Computed values

At the r²SCAN level, PaTaN3 (R3c) shows a magnetic moment of 0.06 μB per atom.